Computed values

formula  symmetry  system  theory  remark  result
hexagonal Zn4AuY  No. 191  -  PBE  -  density of states within about 0.2 eV of the Fermi energy 0.397 states/eV per atom
rhombohedral FePd (iron palladium)  No. 166  (11-20)-oriented surface, film thickness 5.3 Å  PBEsol  -  density of states within about 0.2 eV of the Fermi energy 0.857 states/eV per atom; spin polarisation in the vicinity of the Fermi level -68.04 %
PbCdTe2  R-3m  -  AM05  doubtful  density of states within about 0.2 eV of the Fermi energy 0.098 states/eV per atom
Ti  -  (11-20) film, about 7 Å thick, with Al for the outermost Ti  PBEsol  -  density of states within about 0.2 eV of the Fermi energy 0.927 states/eV per atom
trigonal HfCu2P2  No. 164  (0001)-oriented surface, film thickness 12.1 Å  LDA  -  density of states within about 0.2 eV of the Fermi energy 0.175 states/eV per atom
tetragonal Al2CuAg  No. 99  (110)-oriented surface, film thickness 6.0 Å  PBE  -  density of states within about 0.2 eV of the Fermi energy 0.363 states/eV per atom
hexagonal ordered Hf0.5Zr0.5  No. 187  (11-20)-oriented surface, film thickness 9.5 Å  PBE  doubtful  density of states within about 0.2 eV of the Fermi energy 0.852 states/eV per atom
tetragonal Pd2LaGe2  No. 139  (100)-oriented surface, film thickness 8.7 Å  PBEsol  -  density of states within about 0.2 eV of the Fermi energy 0.630 states/eV per atom
hcp zirconium  -  (0001)-oriented surface, film thickness 5.2 Å  PBE  -  density of states within about 0.2 eV of the Fermi energy 1.737 states/eV per atom
hexagonal Co2Pd  No. 194  (10-10)-oriented surface, film thickness 10.9 Å  PBE  -  density of states within about 0.2 eV of the Fermi energy 1.316 states/eV per atom; spin polarisation in the vicinity of the Fermi level -78.31 %; highest spin magnetic moment among all atomic sites 2.020 μB
TiSi (titanium monosilicide)  -  slab cut parallel to the (100) plane, thickness ≈ 7 Å  PBEsol  -  density of states within about 0.2 eV of the Fermi energy 0.695 states/eV per atom
Cu3Sn  P63/mmc  (0001) surface, 6.5 Å film  PBEsol  -  density of states within about 0.2 eV of the Fermi energy 0.412 states/eV per atom
Ta2NbC3  P-3m1  -  revPBE  -  density of states within about 0.2 eV of the Fermi energy 0.299 states/eV per atom
monoclinic Al3Rh2Ir  No. 12  (001)-oriented surface, film thickness 6.3 Å  PBEsol  -  density of states within about 0.2 eV of the Fermi energy 0.500 states/eV per atom
orthorhombic Sn4Cu  No. 68  (110)-oriented surface, film thickness 11.1 Å  r2SCAN  doubtful  density of states within about 0.2 eV of the Fermi energy 0.428 states/eV per atom
RuCoAl2  P4/mmm  (110) surface, 10.3 Å film  PBE  -  density of states within about 0.2 eV of the Fermi energy 0.809 states/eV per atom
rocksalt zirconium nitride  No. 225  -  PBEsol  -  density of states within about 0.2 eV of the Fermi energy 0.324 states/eV per atom; Fermi-surface average of v_F 10.42 10⁵ m/s
ThPd2Si2  -  (100) film, about 10 Å thick, with Mn for the outermost Pd  LDA  -  density of states within about 0.2 eV of the Fermi energy 0.803 states/eV per atom; spin polarisation in the vicinity of the Fermi level -23.13 %; highest spin magnetic moment among all atomic sites 2.535 μB
tetragonal Fe2PBr  No. 99  2D form, 4 ML  LDA  -  density of states within about 0.2 eV of the Fermi energy 0.714 states/eV per atom; spin polarisation in the vicinity of the Fermi level -24.16 %; highest spin magnetic moment among all atomic sites 2.295 μB
In (indium)  -  slab cut parallel to the (10-11) plane, t ≈ 12 Å, outermost In atoms replaced with Sb  r2SCAN+rVV10  -  density of states within about 0.2 eV of the Fermi energy 0.444 states/eV per atom
RhPt  R-3m  (10-10) surface, 3.9 Å film  r2SCAN  -  density of states within about 0.2 eV of the Fermi energy 1.768 states/eV per atom
Fe3Ni2  -  (001) film, about 13 Å thick ({100} on the underlying tetragonal axes), with Pt for the outermost Ni  r2SCAN+rVV10  -  density of states within about 0.2 eV of the Fermi energy 0.602 states/eV per atom; spin polarisation in the vicinity of the Fermi level -49.51 %; highest spin magnetic moment among all atomic sites 3.044 μB
PtAu  P-6m2  (11-20) surface, 7.0 Å film  PBE  -  density of states within about 0.2 eV of the Fermi energy 0.692 states/eV per atom
Mo (molybdenum)  -  -  r2SCAN  -  density of states within about 0.2 eV of the Fermi energy 0.569 states/eV per atom; Fermi-surface average of v_F 8.244 10⁵ m/s